Calculated properties

| Compound | System | Theory | Remark | Energy of H in the substitutional position above its ground-state configuration there [eV] |
|---|---|---|---|---|
| H diffusion along the coherent interface of Ir(111) with Ru(0001) | matched at 1:1 surface cells, rotated by 0°, Ru strained by 0.5% and 0.5% | r2SCAN meta-GGA | this method missed its lab check; an idealized interface | 1.06 |